Computed values

crystal, case, functional, remark, result
decomposition of surface-bound CHCCHCHCHCC to surface-bound CCCHCHCHCC and hydrogen adatom on Rh(100), -, r2SCAN+rVV10//rev-vdW-DF2, the same calculation in rev-vdW-DF2 missed its lab check, forward activation barrier from the adsorbed reactant 0.88 eV
CH₃CH₂CH₃* → CH₃CHCH₃* + H* on θ-CuAl₂(101) (Al/Cu-terminated), -, rev-vdW-DF2, this method missed its lab check, forward activation barrier from the adsorbed reactant 1.49 eV; ETS − E(gas-phase reactant) 1.21 eV
the reaction MoO2(acac)2* → MoO2(acac)* + acac* on Mo(110) precovered with 9.1 O per nm², "1.75 nm² cell, acac: acetylacetonate", optB88-vdW//rev-vdW-DF2, "the same calculation in rev-vdW-DF2 missed its lab check on clean surfaces' barriers; the barrier may be too high, as the path starts above the reactants' lowest state; DFT didn't follow the whole path", "forward activation barrier from the adsorbed reactant 0.99 eV; ETS − E(gas-phase reactant) -4.06 eV; coverage-induced shift of the transition-state energy from its clean-surface value, both relative to the gas phase 1.85 eV"
decomposition of surface-bound IrO(CH₂CHCHCH₂) to surface-bound Ir(CH₂CHCHCH₂) and oxygen adatom on Ir(211), -, RPBE//rev-vdW-DF2, -, forward activation barrier from the adsorbed reactant 0.49 eV